Calculated properties

1. BiSbSTe2, sheet: PBEsol lattice constant a 4.166 Å, thickness between the outermost atoms 6.904 Å
2. Mn2SbBi (space group P-6m2), Pb substituting for Bi, 25% Pb: PBE lattice constant a 4.190 Å, unit cell dimension c 5.706 Å, average nearest-neighbor distance at the 6-coordinate dopant site 2.831 Å, volume change per atom -0.716 %
3. 2H-WTe2, Se at the Te position, 1 in 16: rev-vdW-DF2 lattice constant a 3.520 Å, unit cell dimension c 14.09 Å, average nearest-neighbor distance at the 3-coordinate dopant site 2.563 Å, volume change per atom -1.052 %
4. HfO2 (space group Pca21), N at the O position (3-fold site), 6.25% N: PBEsol lattice constant a 5.203 Å, lattice parameter b 5.011 Å, unit cell dimension c 5.044 Å, average nearest-neighbor distance at the 3-coordinate dopant site 2.133 Å, volume change per atom 0.682 %